Simulation summary

HfMg14Zr (space group Pm, no. 6) / r2SCAN meta-GGA / shear modulus: 25.9 GPa / Young's modulus: 65.4 GPa / Poisson ratio: 0.27 / density: 2.83 g/cm³ / hydrostatic bulk modulus: 46.6 GPa / universal anisotropy index: 2.3
AuCsF4 (space group Immm, no. 71) / r2SCAN meta-GGA / electron mass (along b): 1.3 m_e / electron mass (along a): 44 m_e